First-principles data

1. c-BN, B-site Fe: the study of a defect in DD-RSH-CAM (on r²SCAN's structures) EC − ED (DD-RSH-CAM) 6.49 eV, defect acceptor level above the VBM (DD-RSH-CAM) 4.16 eV, distance of the deepest charge transition level from the closer band edge, calculated with DD-RSH-CAM 2.40 eV
2. V2InC (space group P63/mmc): PBEsol total magnetic moment per atom 0.0 μB per atom
3. trigonal K2Al2Sb2O7 (space group P-3m1): r²SCAN heat of formation -2.3 eV per atom
4. tetragonal Mg2CdZnS4(103) (space group I-42m): r²SCAN+rVV10 γ_surf 0.9 J/m^2